compound; case; functional; remark; pre-reactive complex energy relative to the separated reactants (free molecule and empty glass) [eV]
borophosphosilicate glass (BPSG) with 3 B and 2 P atoms per 14 Si atoms (Si₂₈B₆P₄O₇₅ cell); reaction B-O + HCl → B-Cl + H-O of one molecule with one B-O bond, at one 1.38 Å bond picked as typical, with the attacked B bonded to 3 O, and the leaving O to 1 B and 1 P at an angle of 142° to the bond; PBE0-D3(BJ) on r²SCAN+rVV10 geometries; "not checked against measurements; the glass is a bond-switching model"; -0.15
hydrogenated amorphous SiC with 42 atomic percent hydrogen (simulated as Si₄₀C₄₄H₆₀); reaction Si-CH3 + H2O → Si-OH + CH4 of one molecule with one Si-CH3 bond, at one 1.88 Å bond picked for a low transition state, with the attacked Si bonded to 2 C and 2 Si, and the leaving C to 3 H and 1 Si at angles of 108°, 109° and 114° to the bond; rev-vdW-DF2 on r²SCAN+rVV10 geometries; "not checked against measurements; the glass is a bond-switching model"; -0.05
densified non-crystalline SiO₂; reaction Si-O + HF → Si-F + H-O of one molecule with one Si-O bond, at one 1.64 Å bond picked for a low product, with the attacked Si bonded to 4 O, and the leaving O to 2 Si at an angle of 123° to the bond; r²SCAN+rVV10; "not checked against measurements; the glass is a bond-switching model"; 0.01
a-SiCN:H (39 at.% H, Si₃₆N₂₂C₂₈H₅₄); reaction Si-C + CH3OH → Si-OCH3 + H-C of one molecule with one Si-C bond, at one 1.87 Å bond picked as typical, with the attacked Si bonded to 1 N and 3 C, and the leaving C to 2 H and 2 Si at angles of 105°, 113° and 117° to the bond; PBE0-D3(BJ) on r²SCAN+rVV10 geometries; "not checked against measurements; the glass is a bond-switching model"; -0.50
amorphous phase of Hf₂Si₂O₅N₂; reaction Si-N + H2O → Si-OH + H-N of one molecule with one Si-N bond, at one 1.69 Å bond picked as typical, with the attacked Si bonded to 3 O and 1 N, and the leaving N to 2 Si and 1 Hf at angles of 121° and 139° to the bond; PBE0-D3(BJ) on r²SCAN+rVV10 geometries; "not checked against measurements; a learned potential made the glass; other bonds change too; the search is unsure in glasses with a metal"; -0.26
SiOCN glass (H atomic fraction 11%, model stoichiometry Si₄₀O₄₀N₁₈C₁₀H₁₄); reaction Si-N + HF → Si-F + H-N of one molecule with one Si-N bond, at one 1.72 Å bond picked as typical, with the attacked Si bonded to 2 O and 2 N, and the leaving N to 3 Si at angles of 122° and 127° to the bond; rev-vdW-DF2 on r²SCAN+rVV10 geometries; "not checked against measurements; the glass is a bond-switching model"; -0.34
amorphous phase of Al₂SiO₅; reaction Si-O + NH3 → Si-NH2 + H-O of one molecule with one Si-O bond, at one 1.66 Å bond picked as typical, with the attacked Si bonded to 4 O, and the leaving O to 1 Si and 2 Al at angles of 106° and 116° to the bond; r²SCAN+rVV10; "not checked against measurements; a learned potential made the glass; other bonds change too; the search is unsure in glasses with a metal"; -0.73
amorphous Si2N2O; reaction Si-O + NH3 → Si-NH2 + H-O of one molecule with one Si-O bond, at one 1.67 Å bond picked for a low product, with the attacked Si bonded to 2 O and 2 N, and the leaving O to 2 Si at an angle of 89° to the bond; rev-vdW-DF2 on r²SCAN+rVV10 geometries; "not checked against measurements; a learned potential made the glass"; 0.58
P-doped amorphous SiO2 (PSG) with eight Si atoms for every P atom (simulation cell Si₃₂P₄O₇₄); reaction Si-O + HF → Si-F + H-O of one molecule with one Si-O bond, at one 1.62 Å bond picked as typical, with the attacked Si bonded to 4 O, and the leaving O to 2 Si at an angle of 148° to the bond; r²SCAN+rVV10; "not checked against measurements; the glass is a bond-switching model"; -0.36
amorphous SiBCN with 8% H (modelled as Si28B24N54C8H10); reaction B-N + H2O → B-OH + H-N of one molecule with one B-N bond, at one 1.51 Å bond picked as typical, with the attacked B bonded to 2 N and 1 C, and the leaving N to 1 B and 2 Si at angles of 124° and 140° to the bond; rev-vdW-DF2 on r²SCAN+rVV10 geometries; "not checked against measurements; the glass is a bond-switching model; this glass's gap and easiest reactions may be those of defects"; -0.47
organosilicate glass (SiCOH) with 25% of its bridges as Si-CH₂-Si (Si₃₂C₁₆O₄₈H₃₂ model); reaction Si-C + HF → Si-F + H-C of one molecule with one Si-C bond, at one 1.87 Å bond picked for a low product, with the attacked Si bonded to 2 O and 2 C, and the leaving C to 2 H and 2 Si at angles of 107°, 111° and 116° to the bond; r²SCAN+rVV10; "not checked against measurements; the glass is a bond-switching model"; -0.54
organosilicate glass (SiCOH) with one methyl group to three Si (modelled as Si30C10O55H30); reaction Si-CH3 + HF → Si-F + CH4 of one molecule with one Si-CH3 bond, at one 1.83 Å bond picked for a low product, with the attacked Si bonded to 3 O and 1 C, and the leaving C to 3 H and 1 Si at angles of 110°, 111° and 112° to the bond; rev-vdW-DF2 on r²SCAN+rVV10 geometries; "not checked against measurements; the glass is a bond-switching model"; -0.02
amorphous La2Si2O7; reaction Si-O + H2O → Si-OH + H-O of one molecule with one Si-O bond, at one 1.59 Å bond picked as typical, with the attacked Si bonded to 4 O, and the leaving O to 1 Si and 2 La at angles of 95° and 119° to the bond; rev-vdW-DF2 on r²SCAN+rVV10 geometries; "not checked against measurements; a learned potential made the glass; other bonds change too; the search is unsure in glasses with a metal"; 0.21
amorphous Si₅₂N₅₆H₁₆ (a model of Si-rich SiN:H at 13 at.% H concentration); reaction Si-Si + H2O → Si-OH + H-Si of one molecule with one Si-Si bond, at one 2.5 Å bond picked as typical, with the attacked Si bonded to 3 N and 1 Si, and the leaving Si to 3 N and 1 Si at angles of 81°, 109° and 133° to the bond; PBE0-D3(BJ) on r²SCAN+rVV10 geometries; "not checked against measurements; the glass is a bond-switching model"; -0.70
a-C:H with 36 at.% H (modeled as C₉₆H₅₄); reaction C=C + H2O → C(OH)-CH of one molecule with one C=C bond, at one 1.34 Å bond picked for a low transition state, with the attacked C bonded to 3 C, and the double bond's other C to 1 H and 2 C at angles of 116° and 128° to the bond; PBE0-D3(BJ) on r²SCAN+rVV10 geometries; "not checked against measurements; the glass is a bond-switching model"; -0.31
FSG dielectric (SiOF) with [F] = 7 at.% (Si₃₆F₈O₆₈); reaction Si-F + H2 → Si-H + HF of one molecule with one Si-F bond, at one 1.58 Å bond picked for a low product, with the attacked Si bonded to 1 F and 3 O, and the leaving F to 1 Si; PBE0-D3(BJ) on r²SCAN+rVV10 geometries; "not checked against measurements; the glass is a bond-switching model"; 0.05
amorphous phase of Al₃O₃N; reaction Al-N + H2O → Al-OH + H-N of one molecule with one Al-N bond, at one 1.87 Å bond picked for a low transition state, with the attacked Al bonded to 2 O and 2 N, and the leaving N to 4 Al at angles of 82°, 110° and 156° to the bond; PBE0-D3(BJ) on r²SCAN+rVV10 geometries; "not checked against measurements; a learned potential made the glass; other bonds change too; the search is unsure in glasses with a metal"; -0.14
organosilicate glass (SiCOH) with CH3/Si = 2/3 (Si₂₇C₁₈O₄₅H₅₄ model); reaction Si-O + HF → Si-F + H-O of one molecule with one Si-O bond, at one 1.63 Å bond picked as typical, with the attacked Si bonded to 3 O and 1 C, and the leaving O to 2 Si at an angle of 145° to the bond; r²SCAN on r²SCAN+rVV10 geometries; "not checked against measurements; the glass is a bond-switching model"; -0.29
borosilicate glass (Si₃₀B₈O₇₂ model, Si:B = 15:4); reaction Si-O + HF → Si-F + H-O of one molecule with one Si-O bond, at one 1.63 Å bond picked as typical, with the attacked Si bonded to 4 O, and the leaving O to 2 Si at an angle of 126° to the bond; r²SCAN+rVV10; "not checked against measurements; the glass is a bond-switching model"; -0.38
amorphous phase of AlN; reaction Al-N + NH3 → Al-NH2 + H-N of one molecule with one Al-N bond, at one 2.06 Å bond picked for a low transition state, with the attacked Al bonded to 5 N, and the leaving N to 4 Al at angles of 99°, 116° and 137° to the bond; PBE0-D3(BJ) on r²SCAN+rVV10 geometries; "not checked against measurements; a learned potential made the glass; other bonds change too; the search is unsure in glasses with a metal"; 0.30
hydrogen-free silicon oxycarbide glass with 9 atomic percent carbon (simulated as Si₄₂C₁₀O₆₄); reaction Si-C + NH3 → Si-NH2 + H-C of one molecule with one Si-C bond, at one 2.05 Å bond picked for a low transition state, with the attacked Si bonded to 2 O and 2 C, and the leaving C to 4 Si at angles of 100°, 101° and 113° to the bond; r²SCAN on r²SCAN+rVV10 geometries; "not checked against measurements; the glass is a bond-switching model"; -0.44
threefold-coordinated (sp²) amorphous BN; reaction B-N + H2 → B-H + H-N of one molecule with one B-N bond, at one 1.51 Å bond picked for a low transition state and for a low product, with the attacked B bonded to 3 N, and the leaving N to 3 B at angles of 105° and 135° to the bond; r²SCAN on r²SCAN+rVV10 geometries; "not checked against measurements; the glass is a bond-switching model"; 0.20
amorphous phase of MgSiO₃; reaction Si-O + H2O → Si-OH + H-O of one molecule with one Si-O bond, at one 1.6 Å bond picked for a low transition state, with the attacked Si bonded to 4 O, and the leaving O to 1 Si and 3 Mg at angles of 116°, 118° and 139° to the bond; rev-vdW-DF2 on r²SCAN+rVV10 geometries; "not checked against measurements; a learned potential made the glass; other bonds change too; the search is unsure in glasses with a metal; counted from a lower form of the glass"; -0.96
organosilicate glass (SiCOH) with one methyl group to each Si (modelled as Si22C22O33H66); reaction Si-O + H2 → Si-H + H-O of one molecule with one Si-O bond, at one 1.63 Å bond picked as typical, with the attacked Si bonded to 3 O and 1 C, and the leaving O to 2 Si at an angle of 133° to the bond; PBE0-D3(BJ) on r²SCAN+rVV10 geometries; "not checked against measurements; the glass is a bond-switching model"; 0.12
amorphous phase of As₂Se₃; reaction As-Se + H2O → As-OH + H-Se of one molecule with one As-Se bond, at one 2.5 Å bond picked as typical, with the attacked As bonded to 3 Se, and the leaving Se to 2 As at an angle of 88° to the bond; rev-vdW-DF2 on r²SCAN+rVV10 geometries; "not checked against measurements; a learned potential made the glass"; 0.07
glassy SiO_x at x = 1.5 (Si₄₄O₆₆ structural model); reaction Si-Si + HF → Si-F + H-Si of one molecule with one Si-Si bond, at one 2.33 Å bond picked as typical, with the attacked Si bonded to 1 O and 3 Si, and the leaving Si to 3 O and 1 Si at angles of 105°, 110° and 115° to the bond; PBE0-D3(BJ) on r²SCAN+rVV10 geometries; "not checked against measurements; the glass is a bond-switching model"; 0.14
a-SiO₂ (1 OH per 6 Si, Si₃₆O₇₅H₆ supercell); reaction Si-OH + HCl → Si-Cl + H2O of one molecule with one Si-OH bond, at one 1.62 Å bond picked as typical, with the attacked Si bonded to 4 O, and the leaving O to 1 H and 1 Si at an angle of 115° to the bond; r²SCAN on r²SCAN+rVV10 geometries; "not checked against measurements; the glass is a bond-switching model"; 0.10
amorphous Si3N4; reaction Si-N + NH3 → Si-NH2 + H-N of one molecule with one Si-N bond, at one 1.74 Å bond picked as typical, with the attacked Si bonded to 4 N, and the leaving N to 3 Si at angles of 109° and 130° to the bond; r²SCAN on r²SCAN+rVV10 geometries; "not checked against measurements; a learned potential made the glass; other bonds change too"; 1.65
hydrogenated silicon nitride glass (SiN:H, H atomic fraction 20%) represented by Si₄₄N₆₂H₂₆; reaction Si-N + H2 → Si-H + H-N of one molecule with one Si-N bond, at one 1.78 Å bond picked for a low product, with the attacked Si bonded to 4 N, and the leaving N to 3 Si at angles of 124° and 124° to the bond; r²SCAN on r²SCAN+rVV10 geometries; "not checked against measurements; the glass is a bond-switching model"; 0.17
amorphous Si4O5N2; reaction Si-N + NH3 → Si-NH2 + H-N of one molecule with one Si-N bond, at one 1.76 Å bond picked as typical, with the attacked Si bonded to 3 O and 1 N, and the leaving N to 3 Si at angles of 111° and 119° to the bond; PBE0-D3(BJ) on r²SCAN+rVV10 geometries; "not checked against measurements; a learned potential made the glass"; -0.04
amorphous phase of Al₂O₃; reaction Al-O + H2O → Al-OH + H-O of one molecule with one Al-O bond, at one 1.95 Å bond picked as typical, with the attacked Al bonded to 5 O, and the leaving O to 3 Al at angles of 98° and 121° to the bond; PBE0-D3(BJ) on r²SCAN+rVV10 geometries; "not checked against measurements; a learned potential made the glass; other bonds change too; the search is unsure in glasses with a metal; includes a lasting rearrangement of the glass"; -0.18